* Cs3Sb2I9 in R3m: r2SCAN+rVV10 static ε<sub>r</sub> 11.1
* hexagonal NaBaP in P-62m, #189: r2SCAN static ε<sub>r</sub> 18.1
* tetragonal ordered LiGa<sub>0.5</sub>Al<sub>0.5</sub>Si in P-4m2, #115: HSE06 static ε<sub>r</sub> 18.3
* monoclinic AlBS<sub>3</sub> in Cc, #9: r2SCAN static ε<sub>r</sub> 7.9